Calculations on interstitial Fe in 4H-SiC (space group P63mc) (4H polytype, charge 0, spin 1, about C3v symmetry) with PBEsol on HSE06 geometries yield a net spin on all the C atoms of 0.56 electrons, a net spin on all the Fe atoms of 1.30 electrons and a net spin on all the Si atoms of 0.14 electrons.